crystal; space group; system; method; remark; result
tetragonal Al2SbAs; P-4m2, no. 115; aluminum-site tin (Sn_Al), ordered alloy, elemental reference states for all atomic chemical potentials; rev-vdW-DF2 with HSE06 band edges; not checked against measurements; "defect formation energy at mid-gap 0.92 eV; stable charge state q at midgap EF 1 e"
orthorhombic Sb2S3; -; antimony-site calcium (Ca_Sb), 4c Wyckoff site, 6 S neighbors at an average of 2.84 Å, chemical potentials referenced to the elemental phases (Δμi = 0); r2SCAN+rVV10 with HSE06 band edges; "a lower state may be missing; not checked against measurements"; "defect formation energy at mid-gap -4.06 eV; stable charge state q at midgap EF -1 e"
tausonite (SrTiO3); -; oxygen-site phosphorus (P_O), each chemical potential set to the energy per atom of the pure element; r2SCAN with HSE06 band edges; "an unsure finite-size correction; not checked against measurements"; "defect formation energy at mid-gap 1.47 eV; stable charge state q at midgap EF 7 e"
orthorhombic Sb2Se3; Pnma; Ba on Sb's site, on the 4c site with 6 Se neighbours at a mean 2.95 Å, with the pure elements as reservoirs; rev-vdW-DF2 with HSE06 band edges; not checked against measurements; "defect formation energy at mid-gap -3.42 eV; stable charge state q at midgap EF -1 e"
B-Nb2O5; C2/c, no. 15; fluorine interstitial (F_i), each chemical potential set to the energy per atom of the pure element; r2SCAN with HSE06 band edges; "a lower state may be missing; the guest may have taken a host atom's site; not checked against measurements"; "defect formation energy at mid-gap -0.10 eV; stable charge state q at midgap EF 1 e"
cubic Mg3CdTe4; P-43m, no. 215; cadmium-site yttrium (Y_Cd), ordered alloy, elemental reference states for all atomic chemical potentials; hybrid DFT (HSE06); "a hybrid suits this metal reservoir poorly; not checked against measurements"; "defect formation energy at mid-gap -1.60 eV; stable charge state q at midgap EF 1 e; E_form at the VBM (q = +1) -2.97 eV"
cubic BAs; -; boron-site manganese (Mn_B), each chemical potential set to the energy per atom of the pure element; hybrid DFT (HSE06); "a hybrid suits this metal reservoir poorly; not checked against measurements"; "defect formation energy at mid-gap 2.07 eV; stable charge state q at midgap EF -1 e; E_form at the VBM (q = +1) 2.11 eV; E_form at the VBM (q = 0) 2.28 eV; E_form at the VBM (q = -1) 2.98 eV"
zinc blende AlSb; -; aluminum-site lithium (Li_Al), each chemical potential set to the energy per atom of the pure element; rev-vdW-DF2 with HSE06 band edges; not checked against measurements; "defect formation energy at mid-gap 0.41 eV; stable charge state q at midgap EF -2 e"
luzonite Ga3AlAs4; P-43m; Ba on Ga's site, an ordered alloy, with the pure elements as reservoirs; r2SCAN with HSE06 band edges; "not converged with the cell's size; not checked against measurements"; "defect formation energy at mid-gap 1.48 eV; stable charge state q at midgap EF -1 e"
α-Bi2Se3; -; bismuth-site antimony (Sb_Bi), each chemical potential set to the energy per atom of the pure element; hybrid DFT (HSE06); not checked against measurements; "defect formation energy at mid-gap 0.34 eV; stable charge state q at midgap EF 0.00 e; E_form at the VBM (q = 0) 0.34 eV"